Computed values

(100)-oriented TiCrO₄ surface [Pmn2₁, #31], 5.8 Å slab
functional: PBEsol
conduction band minimum below the vacuum level: 5.28 eV

(112̄0)-oriented LiNbO3-type MgSiO₃ surface, 9.7 Å slab
functional: PBEsol
conduction band minimum below the vacuum level: 3.04 eV

(100)-oriented ScYO₃ surface [C2/m, #12], 17.5 Å slab
functional: RPBE
conduction band minimum below the vacuum level: 1.91 eV

ordered InSb₀.₅As₀.₅ [P4̄m2, #115]
functional: PBEsol
mean atomic volume: 31.1 Å³/atom